formula, space group, theory, elastic stiffness constant C13 [GPa], elastic stiffness constant C33 [GPa], elastic stiffness constant C44 [GPa], Hill-averaged Poisson ratio, Vickers hardness predicted by an empirical model [GPa], longitudinal sound speed in the polycrystalline material [km/s]
Ga₂Al₃P₄As, "R3m, rhombohedral", DFT (PBEsol), 42.49, 163.4, 41.01, 0.262, 7.056, 6.582